Simulation summary

| Compound | Space group | Method | Net moment [μB/atom] |
|---|---|---|---|
| LaAgAl3 | I4mm | r2SCAN | 0.0 |
| TcBe3 | Pm-3m | PBE | 0.1 |
| NaHfRuH6 | I-4 | r2SCAN | 0.0 |
| Y2PdGe3 | P6/mmm | r2SCAN | 0.0 |
| K2CuSb | Cmcm | r2SCAN | 0.0 |
| Pd5TlSe | P4/mmm | r2SCAN+rVV10 | 0.0 |
| Na2Au2Sn | R-3m | r2SCAN | 0.0 |
| Ru2VGa | Fm-3m | r2SCAN | 0.0 |
| NbTc2Ge | Cmcm | r2SCAN | 0.0 |
| TlTa2Se4 | P-3m1 | r2SCAN | 0.0 |
| CdTi3N2 | P6_3/mmc | r2SCAN | 0.0 |
| BaPdHfS3 | Ama2 | r2SCAN | 0.0 |